Calculated properties

## GeSi₂ in I4̄m2, +1% biaxial strain in the (001) plane, other dimensions held
LDA results
lowest optical phonon at the zone centre (negative if imaginary): 96.24 cm⁻¹